Formula	Space group	Case	Method	Lowest optical-branch frequency at the BZ center (negative for an imaginary mode) [cm^-1]
In4Al4NAs7	R3m, no. 160	at 2 GPa	r2SCAN meta-GGA	26.80
ordered BeCd0.5Zn1.5Te3	P3m1, no. 156	-	PET-OMat-S (machine-learned potential)	17.53
ordered Nb0.5Ta0.5Mo2	Cmm2, no. 35	-	GGA-PBEsol	66.20
LaAgOSe	P4/nmm, no. 129	-1% uniaxial strain along [001]	HSE06 hybrid DFT	45.35